Calculated properties

compound & functional & remark & index of refraction at 1550 nm \\
\hline
a-Ge22S78 (at.%) & r2SCAN with HSE06's shift & a learned potential made the glass & 2.012 \\
amorphous Ge19Te46Se35 & r2SCAN with HSE06's shift & a learned potential made the glass & 3.370 \\
a-Ge25As18Sb20S37 (at.%) & r2SCAN with HSE06's shift & a learned potential made the glass & 3.801 \\
a-Ge34As23S43 (at.%) & r2SCAN with HSE06's shift & a learned potential made the glass & 3.001 \\
a-Ge50Te21Se29 (at.%) & r2SCAN with HSE06's shift & a learned potential made the glass & 4.111 \\
a-As36Se57S7 (at.%) & r2SCAN with HSE06's shift & a learned potential made the glass & 2.775 \\
a-Ge20As30Te50 (at.%) & r2SCAN with HSE06's shift & a learned potential made the glass & 4.196 \\
a-Ge23Sb8Te20Se49 (at.%) & r2SCAN with HSE06's shift & a learned potential made the glass & 2.990 \\
amorphous Ge50Si11S39 & r2SCAN with HSE06's shift & a learned potential made the glass & 3.367 \\
a-Ge11Si5Te84 (at.%) & r2SCAN with HSE06's shift & a learned potential made the glass & 4.190 \\
a-Ge38Te25Se23S14 (at.%) & r2SCAN with HSE06's shift & a learned potential made the glass & 3.379 \\
a-As41Te26Se20S13 (at.%) & r2SCAN with HSE06's shift & a learned potential made the glass & 3.486 \\
a-As39Sb26Se35 (at.%) & r2SCAN with HSE06's shift & a learned potential made the glass & 3.854 \\
a-Ge13Sb38Se49 (at.%) & r2SCAN with HSE06's shift & a learned potential made the glass & 3.805 \\
a-Ge27Sb24Se49 (at.%) & r2SCAN with HSE06's shift & a learned potential made the glass & 3.835 \\
a-Ge47Si17Te36 (at.%) & r2SCAN with HSE06's shift & a learned potential made the glass & 4.288 \\